Calculations on interstitial Se in Gd2S3-type Y2O3 (Pnma) with the study of a defect (r2SCAN, against HSE06's band edges) yield a defect's formation energy in mid-gap, under the growth that favours it of 5.33 eV and an interstitial's formation energy in mid-gap, from its element of 5.33 eV.